Simulation summary

HSE06 on r2SCAN geometries predicts that an O atom (bonded to 1 In, 1 Ga and 1 Zn at 1.85 to 2.10 Å) in amorphous 1:3:2 indium-gallium-zinc oxide (sample 1, generated by quenching, no defect introduced) (remark: such values missed their lab check; a learned potential made the glass) has a ¹⁷O QCC (C_Q) of 5.31 MHz.
HSE06 on r2SCAN geometries gives an O atom (bonded to 1 In and 3 Zn; to 1 In and 2 Zn without the defect; 2.84 Å from the defect) at an O vacancy holding two H (charge +2; as one H on metal and a hydroxyl; the missing O was bonded to 1 In and 3 Zn; nearest metals Zn at 2.0 Å, Zn at 2.3 Å, Zn at 2.4 Å, In at 2.4 Å and Zn at 3.2 Å) in a-In-Zn-O (cation ratio In:Zn = 1:3) (remark: such values missed their lab check; a learned potential made the glass) a ¹⁷O QCC (C_Q) of 3.53 MHz.
DFT-r2SCAN gives an O atom (bonded to 3 Ga; 2.75 Å from the defect) at an O vacancy (charge 0; the missing O was bonded to 4 Ga; nearest metals Ga at 1.5 Å, Ga at 1.8 Å, Ga at 2.3 Å, Ga at 2.3 Å and Ga at 3.4 Å) in amorphous Ga2O3 (a-Ga2O3) (remark: such values missed their lab check; a learned potential made the glass) a ¹⁷O QCC (C_Q) of 4.28 MHz and a quadrupolar asymmetry of 0.60.
DFT-r2SCAN predicts that an O atom (bonded to 2 In, 1 Ga and 1 Zn; 2.77 Å from the defect) at an O vacancy (charge 0; the missing O was bonded to 2 In and 1 Zn; nearest metals In at 1.6 Å, In at 2.3 Å, Ga at 2.8 Å, Zn at 2.9 Å and Ga at 3.4 Å) in amorphous 3:2:1 indium-gallium-zinc oxide (remark: such values missed their lab check; a learned potential made the glass) has a ¹⁷O QCC (C_Q) of 1.87 MHz and a quadrupolar asymmetry of 0.65.